LDA predicts that L10 FeNi (remark: without LO-TO splitting) has a highest-frequency Γ mode without LO–TO splitting of 314 cm-1.

MACE-MPA-0 (machine-learned potential) gives GaIn3PSb3 in Pmm2 ((001) plane strained biaxially by +1.5%) (remark: without LO-TO splitting) a highest-frequency Γ mode without LO–TO splitting of 274 cm-1.

r²SCAN+D3(BJ) gives MoS6W2 in P3m1 ((0001) plane strained biaxially by -3%) (remark: without LO-TO splitting) a highest-frequency Γ mode without LO–TO splitting of 488 cm-1.

PBE gives NiW in P4/mmm ((001) plane strained biaxially by -2.4%) (remark: without LO-TO splitting) a highest-frequency Γ mode without LO–TO splitting of 260 cm-1.